Simulation summary

- Zr6RuSb2 in P-62m: r²SCAN reflectivity for light of wavelength 450 nm 48 %, reflectivity for light of wavelength 550 nm 53 %, reflectivity for light of wavelength 633 nm 54 %, reflectivity for light of wavelength 650 nm 54 %
- HfIr2Al3 in Pmc21: r²SCAN reflectivity for light of wavelength 450 nm 45 %, reflectivity for light of wavelength 550 nm 44 %, reflectivity for light of wavelength 633 nm 45 %, reflectivity for light of wavelength 650 nm 46 %